{"formula": "Ba2Li4Sn2SeS5Te2", "sg": "Cm, No. 8", "xc": "r2SCAN", "remark": "doubtful: it includes the strain energy of another functional's geometry", "ΔEf [eV per atom]": -1.32}